DFT results

Compound; Symmetry; Theory; Remark; Mixing energy relative to Ag2CdZn3Ga2S8 and Ag2CdZn3Al2S8 in the P1 structure [meV atom⁻¹]
Ag2CdZn3AlGaS8; #1; mBEEF; doubtful: it includes the strain energy of another functional's geometry; 0.206